Calculated properties

PBE gives WMo2ReS8 [P3m1] (+1% biaxial strain in the (0001) plane) a calculated Eg of 0.00 eV.
HSEsol predicts that Hf3S4Se2 [P-3m1] (+1.5% shear strain between [0001] and [1-100]) has a calculated Eg of 0.71 eV.
HSE06@PBE gives CsO [P-62m] a calculated Eg of 3.61 eV.
PBEsol predicts that BaAl2SnO6 [P4/mmm, tetragonal] (P = 1.5 GPa) has a calculated Eg of 0.00 eV.